formula  symmetry  system  theory  remark  result
near-interface As_Si–H complex in HfO₂/SiO₂/Si₀.₇₅Ge₀.₂₅(001) with Si₀.₇₅Ge₀.₂₅ strained to Si  -  3.1 Å into the Si0.75Ge0.25 from interface 1, the upper (001) face of Si0.75Ge0.25 against SiO2  DFT-HSE06  one site in one model; the passivant doesn't stay bonded at the defect; not checked against measurements  passivation reaction energy (negative if exothermic) exchanging atoms with H2 molecules (Fermi level at mid-gap of Si0.75Ge0.25) 0.79 eV
ferroelectric LiTaO3  R3c  Nb on Ta's site  DD-RSH-CAM  -  distance from the Nb atom to its nearest neighbour, O (charge +4) 1.79 Å; displacement of the Nb atom from the lattice site (charge +4) 0.64 Å; distance from the Nb atom to its nearest neighbour, O (charge +3) 1.81 Å; displacement of the Nb atom from the lattice site (charge +3) 0.43 Å; distance from the Nb atom to its nearest neighbour, O (charge 0) 1.87 Å; displacement of the Nb atom from the lattice site (charge 0) 0.02 Å